Relaxed structures from a DFT study of CHCHCH adsorbed on Ir(100)

They can include metastable forms and reference structures, such as a clean host or a free molecule. Learned potentials proposed many of the starting structures, and made any amorphous part.

A slab (C3H3Ir80), relaxed in rev-vdW-DF2 with the first 48 atoms held:
86
Lattice="10.9144 0 0 0 10.9144 0 0 0 25" pbc="T T F"
Ir 0 0 6
Ir 2.729 0 6
Ir 5.457 0 6
Ir 8.186 0 6
Ir 0 2.729 6
Ir 2.729 2.729 6
Ir 5.457 2.729 6
Ir 8.186 2.729 6
Ir 0 5.457 6
Ir 2.729 5.457 6
Ir 5.457 5.457 6
Ir 8.186 5.457 6
Ir 0 8.186 6
Ir 2.729 8.186 6
Ir 5.457 8.186 6
Ir 8.186 8.186 6
Ir 1.364 1.364 7.929
Ir 4.093 1.364 7.929
Ir 6.822 1.364 7.929
Ir 9.55 1.364 7.929
Ir 1.364 4.093 7.929
Ir 4.093 4.093 7.929
Ir 6.822 4.093 7.929
Ir 9.55 4.093 7.929
Ir 1.364 6.822 7.929
Ir 4.093 6.822 7.929
Ir 6.822 6.822 7.929
Ir 9.55 6.822 7.929
Ir 1.364 9.55 7.929
Ir 4.093 9.55 7.929
Ir 6.822 9.55 7.929
Ir 9.55 9.55 7.929
Ir 0 0 9.859
Ir 2.729 0 9.859
Ir 5.457 0 9.859
Ir 8.186 0 9.859
Ir 0 2.729 9.859
Ir 2.729 2.729 9.859
Ir 5.457 2.729 9.859
Ir 8.186 2.729 9.859
Ir 0 5.457 9.859
Ir 2.729 5.457 9.859
Ir 5.457 5.457 9.859
Ir 8.186 5.457 9.859
Ir 0 8.186 9.859
Ir 2.729 8.186 9.859
Ir 5.457 8.186 9.859
Ir 8.186 8.186 9.859
Ir 1.356 1.364 11.822
Ir 4.09 1.364 11.828
Ir 6.818 1.364 11.833
Ir 9.539 1.364 11.834
Ir 1.365 4.09 11.821
Ir 4.1 4.08 11.83
Ir 6.825 4.097 11.82
Ir 9.553 4.094 11.814
Ir 1.366 6.822 11.817
Ir 4.086 6.822 11.805
Ir 6.824 6.822 11.81
Ir 9.559 6.822 11.803
Ir 6.825 9.546 11.82
Ir 9.553 9.549 11.814
Ir 1.365 9.553 11.821
Ir 4.1 9.563 11.83
Ir 2.715 2.73 13.643
Ir 10.905 2.734 13.641
Ir 2.73 5.46 13.638
Ir 5.456 5.482 13.631
Ir 8.195 5.473 13.629
Ir 10.912 5.46 13.636
Ir 2.73 8.183 13.638
Ir 5.456 8.161 13.631
Ir 8.195 8.17 13.629
Ir 10.912 8.183 13.636
Ir 2.715 10.913 13.643
Ir 10.905 10.909 13.641
Ir 8.197 2.745 13.709
Ir 5.418 2.759 13.715
Ir 5.418 10.884 13.714
Ir 8.197 10.898 13.709
C 6.859 0.098 15.262
C 6.86 2.632 15.262
C 6.358 1.365 15.712
H 6.801 3.463 15.975
H 6.801 10.182 15.975
H 5.681 1.365 16.577

A slab (C3H3Ir80), relaxed in rev-vdW-DF2 with the first 48 atoms held:
86
Lattice="10.9144 0 0 0 10.9144 0 0 0 25" pbc="T T F"
Ir 0 0 6
Ir 2.729 0 6
Ir 5.457 0 6
Ir 8.186 0 6
Ir 0 2.729 6
Ir 2.729 2.729 6
Ir 5.457 2.729 6
Ir 8.186 2.729 6
Ir 0 5.457 6
Ir 2.729 5.457 6
Ir 5.457 5.457 6
Ir 8.186 5.457 6
Ir 0 8.186 6
Ir 2.729 8.186 6
Ir 5.457 8.186 6
Ir 8.186 8.186 6
Ir 1.364 1.364 7.929
Ir 4.093 1.364 7.929
Ir 6.822 1.364 7.929
Ir 9.55 1.364 7.929
Ir 1.364 4.093 7.929
Ir 4.093 4.093 7.929
Ir 6.822 4.093 7.929
Ir 9.55 4.093 7.929
Ir 1.364 6.822 7.929
Ir 4.093 6.822 7.929
Ir 6.822 6.822 7.929
Ir 9.55 6.822 7.929
Ir 1.364 9.55 7.929
Ir 4.093 9.55 7.929
Ir 6.822 9.55 7.929
Ir 9.55 9.55 7.929
Ir 0 0 9.859
Ir 2.729 0 9.859
Ir 5.457 0 9.859
Ir 8.186 0 9.859
Ir 0 2.729 9.859
Ir 2.729 2.729 9.859
Ir 5.457 2.729 9.859
Ir 8.186 2.729 9.859
Ir 0 5.457 9.859
Ir 2.729 5.457 9.859
Ir 5.457 5.457 9.859
Ir 8.186 5.457 9.859
Ir 0 8.186 9.859
Ir 2.729 8.186 9.859
Ir 5.457 8.186 9.859
Ir 8.186 8.186 9.859
Ir 1.372 1.368 11.842
Ir 4.078 1.379 11.844
Ir 6.827 1.362 11.813
Ir 9.562 1.369 11.819
Ir 1.362 4.095 11.833
Ir 4.089 4.085 11.842
Ir 6.828 4.088 11.812
Ir 9.554 4.093 11.812
Ir 1.364 6.817 11.812
Ir 4.088 6.809 11.819
Ir 6.823 6.825 11.802
Ir 9.552 6.82 11.806
Ir 1.37 9.544 11.812
Ir 4.095 9.545 11.813
Ir 9.547 9.549 11.802
Ir 6.819 9.552 11.812
Ir 5.504 2.719 13.638
Ir 8.2 2.728 13.634
Ir 5.489 5.472 13.624
Ir 8.185 5.463 13.631
Ir 10.894 5.478 13.631
Ir 2.73 8.172 13.634
Ir 5.46 8.182 13.633
Ir 8.187 8.185 13.628
Ir 10.908 8.186 13.631
Ir 2.738 10.868 13.638
Ir 5.468 10.904 13.64
Ir 8.19 10.911 13.633
Ir 10.899 10.883 13.624
Ir 10.889 2.751 13.71
Ir 2.706 5.483 13.71
Ir 2.847 2.61 13.889
C 1.113 2.541 15.338
C 2.916 4.345 15.338
H 0.852 1.647 15.923
C 2.182 3.275 15.926
H 3.811 4.605 15.922
H 2.599 2.858 16.852
